Computed values

According to GGA-PBEsol, MnCr$_2$Te$_4$ in P$\bar{1}$ has a mean atomic volume of 22.8 Å^3/atom.
At the GGA-PBEsol level, Ga3AlAs2Sb2 in R3m (+2% uniaxial strain along [1-100]) shows a computed E$_{gap}$ of 0.00 eV.
According to GW (G0W0@HSE06), Mg$_3$Ga$_2$O$_6$ in R3m (biaxially strained by -2.4% in the (0001) plane, cell otherwise fixed) has a computed E$_{gap}$ of 5.62 eV.
At the vdW-DF3-opt1 level, Mo$_3$In in P4/mmm (at the lattice parameters of Ta$_3$In) shows a mean density of states in a window of roughly ±0.2 eV centred on E$_F$ of 0.726 states/eV per atom and an average band velocity magnitude at E$_F$ of 3.015 10⁵ m/s.
According to GGA-PBEsol, Cd$_3$ZnS$_2$Te$_2$ in Pmm2 has a computed smallest valence-to-conduction band gap at the same k-point of 0.485 eV.
According to HISS, CoCr2SnO6 in R3 has a mean atomic volume of 10.3 Å^3/atom.
According to GGA-PBEsol, SnPbGe$_2$ in Pmc2$_1$ has a mean atomic volume of 30.0 Å^3/atom.
According to GGA-PBEsol, BaPt$_2$Zn$_2$ in I4/mmm (3 GPa) has a lowest zone-center optical phonon frequency (negative if imaginary) of 59.50 cm^-1.
According to PET-MAD-S 1.6 (machine-learned potential), Zn2Ge2P3Sb in C2 has a lowest zone-center optical phonon frequency (negative if imaginary) of 82.13 cm^-1.
At the r2SCAN+D3(BJ) level, AlInSi2S6 in Cm (+2.4% uniaxial strain along [100], other dimensions held) (remark: without LO-TO splitting) shows a highest phonon wavenumber at q = 0 (without LO–TO splitting) of 581 cm^-1.
According to GGA-PBEsol, ZrCu$_2$Ni$_2$Ga in Imm2 has an E$_f$ of -0.33 eV atom⁻¹.
According to r²SCAN, InGa$_2$BAs$_4$ in R3m (biaxially strained by -2.4% in the (0001) plane, cell otherwise fixed) has a mean nearest-neighbour (NN) spacing of 2.308 angstrom, a shortest In nearest-neighbour distance of 2.511 angstrom and a longest In bond length in the first coordination shell of 2.582 angstrom.